Computed values

Formula, Space group, Case, Functional, Remark, Result
Al5Rh2Hf, I4/mmm, "(100) slab, 4.1 Å thin film", HSE, -, calculated energy band gap 0.00 eV
GaBAl6N4As4, P1, -, vdW-DF-cx, -, "near-Fermi-level density of states (DOS, window half-width ≈ 0.4 eV) 0.046 states/eV per atom"
Al2Cu2STe3, C2, "phosphorus incorporated on the sulfur sublattice (P_S), 1 out of 4", r2SCAN+D4, doubtful: it includes the strain energy of another functional's geometry, substitution energy E_sub 1.51 eV
AlGaAs2, Imm2, "(100) slab, 5.6 Å thin film", DFT-LDA, -, "near-Fermi-level density of states (DOS, window half-width ≈ 0.2 eV) 0.387 states/eV per atom"
B2 InRh, -, "hafnium incorporated on the rhodium sublattice (Hf_Rh), 1 out of 16", HSE, -, "near-Fermi-level density of states (DOS, window half-width ≈ 0.4 eV) 0.396 states/eV per atom"
MgScZr, I4mm, "(110) surface, 11.3 Å film", GGA-PBEsol, -, work function 3.53 eV
Sc2InS, R3m, "(11-20) surface, 8.8 Å film", HSE, -, calculated energy band gap 0.00 eV
InZr4MgC2, P-6m2, "neutral indium vacancy defect (Vac_In), 32-atom supercell, elemental reference states", GGA-PBEsol, -, formation energy 2.67 eV